At the DFT (r2SCAN) level, the 12 O atoms (those within 4 Å of the defect) at interstitial H (charge -1; as H on metal; nearest metals Ga at 1.7 Å, In at 2.2 Å, In at 2.8 Å, Ga at 2.9 Å and Ga at 3.1 Å) in a-InGaO (In:Ga = 2:1) (remark: not checked against measurements; a learned potential made the glass; the structure isn't a minimum in HSE06; usually not the lowest form at this charge; without the cell's charged background, about 0.2 eV higher per unit of positive charge) shows an initial-state contribution to the mean oxygen 1s binding-energy shift from the same atoms in the absence of the defect of 0.06 eV. At the DFT (r2SCAN) level, the 17 O atoms (those within 4 Å of the defect) at an O vacancy with one H 2.4 Å away (charge -1; as H on metal; the missing O was bonded to 1 In and 2 Ga; the metals nearest to the vacant site are Ga at 1.3 Å, In at 1.9 Å, Ga at 2.2 Å, Ga at 3.6 Å and In at 3.6 Å) in amorphous In-Ga oxide (In:Ga = 1:1) (remark: not checked against measurements; a learned potential made the glass; metals trap two of the electrons, and in HSE06 such forms are almost never as stable as charge +1; without the cell's charged background, about 0.2 eV higher per unit of positive charge) shows an initial-state contribution to the mean oxygen 1s binding-energy shift from the same atoms in the absence of the defect of -0.08 eV.